Simulation summary

Co$_3$Ni$_4$ in R3, no. 146 by MEAM (force field) → B$_0$ 201 GPa
Ba$_2$Al$_2$O$_5$ in P4/mmm, no. 123, at 20 GPa by rigid-ion Morse (force field) → B$_0$ 214 GPa